DFT results

Compound	Symmetry	Functional	Result
BaCaZnBi$_2$	Cmc2$_1$	r²SCAN+rVV10	ΔE$_{hull}$ 0.0 meV per atom; E$_{coh}$ per atom 3.13 eV atom⁻¹; crystal density 6.71 g/cc; formation energy per atom including spin-orbit coupling -0.869 eV atom⁻¹
Cu$_3$Au$_3$Ga$_2$	R32	r²SCAN	R(450 nm) 64 %; R(550 nm) 72 %; R(633 nm) 72 %; R(650 nm) 71 %
Bi2CuPtO6	P21/c	r²SCAN	ΔE$_{hull}$ 72 meV per atom; E$_{coh}$ per atom 4.08 eV atom⁻¹; crystal density 9.81 g/cc; formation energy per atom including spin-orbit coupling -0.878 eV atom⁻¹
cubic CsCdCl$_3$	Pm$\bar{3}$m	r²SCAN+rVV10	bulk/shear modulus ratio 2.08; longitudinal elastic wave velocity (v$_l$) 3.92 km s⁻¹; transverse sound velocity 2.12 km s⁻¹; average elastic wave velocity v$_m$ 2.37 km s⁻¹; Debye temp. 231 K; minimum lattice thermal conductivity 0.49 W m-1 K-1
NiTaO$_4$	I4$_1$md	r²SCAN	average spin moment per Ni atom including induced moments 1 Bohr magnetons
ScV2Ru3	P4/mmm	r²SCAN	volume-specific absorption cross-section σ$_{abs}$/V of a small sphere in H₂O (400–700 nm) 7.0 μm²/μm³; volume-specific absorption cross-section σ$_{abs}$/V of a small sphere in H₂O (700–1350 nm) 2.9 μm²/μm³
CaTi$_2$Pd$_9$	P4/mmm	r²SCAN	cell volume per atom 16 Å3/atom
ordered Ta$_{0.5}$Nb$_{0.5}$Mn$_2$	P$\bar{3}$m1	r²SCAN	Ta 5d orbital occupancy per atom 4.1; occupied Ta 5d band center relative to the Fermi level -2.16 eV; Nb 4d orbital occupancy per atom 4.4; occupied Nb 4d band center relative to the Fermi level -2.01 eV; Mn 3d orbital occupancy per atom 5.7; occupied Mn 3d band center relative to the Fermi level -2.83 eV